Compound & Case & Functional & Remark & Mo 3d5/2 core-level binding energy relative to EF (calibrated against one experimental peak) [eV] & ΔBE(Mo 3d5/2) vs. the substrate peak [eV] \\
\hline
adsorbate-free Mo(110) & surface Mo atom (bonded to 10 Mo, and to Cl of the adsorbate; level with the adsorbate-free surface's top heavy atom; one of 8 alike) beside the adsorbed product of the step MoCl3* → MoCl2* + Cl* (earlier: MoCl5 dissociates at its bond to Cl, then the fragment gives Cl to the face), θ = 0.89 nm⁻² & PBEsol ΔSCF on r2SCAN+rVV10 geometries & its lab check passed, but had no case like this; the product may have lower forms & 227.74 & -0.16 \\